In6PAs5 in No. 8, -3% isotropic strain within the (100) plane
functional: r2SCAN meta-GGA
lattice parameter a: 19.23 Å
unit cell dimension b: 4.170 Å
length of lattice vector c: 8.341 Å
density: 5.568 g/cc
mean distance to the closest neighbouring atom: 2.593 Å
d_min(As–first shell): 2.608 Å